Calculated properties

crystal, space group, functional, remark, energy of mixing from GaAlTeS and GaAlSeS in the P3m1 structure [meV/atom]
Ga3Al3TeSe2S3, #157, M06-SX, doubtful: it includes the strain energy of another functional's geometry, -1.256